Computed values

C14H4F6N4 (space group No. 2) | rVV10 | incompressibility: 15 GPa
BaSrCuP2 (space group No. 36) | SevenNet-l3i5 (machine-learned potential) | incompressibility: 40 GPa
BaSr2Cd3O6 (space group No. 5) | MACE-MPA-0 (machine-learned potential) | incompressibility: 64 GPa
Ti3V2Cr3 (space group No. 71) | MACE-MPA-0 (machine-learned potential) | incompressibility: 136 GPa
Sc4Ag2HgAl (space group No. 166) | hybrid DFT (HSE06) | incompressibility: 85 GPa
Sc3RuIr2Ga3 (space group No. 189) | SevenNet-l3i5 (machine-learned potential) | incompressibility: 140 GPa
SrSe2 (space group C2/c) | DFT (r2SCAN) | incompressibility: 38 GPa
ordered Cd0.5Hg0.5S0.25Te0.75 (space group No. 160) | SevenNet-l3i5 (machine-learned potential) | incompressibility: 35 GPa
Sn7STe6 (space group No. 12) | PET-OMAD-S (machine-learned potential) | incompressibility: 45 GPa
CrPt5 (space group No. 123) | PET-OMat-S (machine-learned potential) | incompressibility: 219 GPa
WIr2Co (space group No. 38) | MACE-MPA-0 (machine-learned potential) | incompressibility: 360 GPa
Pb2Mo2NO5 (space group No. 123) | MACE-MPA-0 (machine-learned potential) | incompressibility: 157 GPa
LaSc3O6 (space group No. 148) | MACE-MPA-0 (machine-learned potential) | incompressibility: 119 GPa
Sc3In3HfSe8 (space group R-3m) | MACE-MPA-0 (machine-learned potential) | incompressibility: 33 GPa
HfAuMn (space group No. 107), lattice parameters set to HfPdMn values | PET-OMat-S (machine-learned potential) | incompressibility: 75 GPa
TiCo7 (space group No. 187) | PET-OMat-S (machine-learned potential) | incompressibility: 165 GPa